compound & symmetry & case & method & thermopower at 300 K for a doping level of 1e+18 cm⁻³ [uV/K] & thermopower at 300 K for a doping level of 1e+19 cm⁻³ [uV/K] & thermopower at 300 K for a doping level of 1e+20 cm⁻³ [uV/K] & thermopower at 300 K for a doping level of 1e+21 cm⁻³ [uV/K] \\
\hline
ScOCl & Pmmn, No. 59 & negative charge carriers (e⁻) & HSE06 + spin-orbit coupling & -691 & -493 & -298 & -131 \\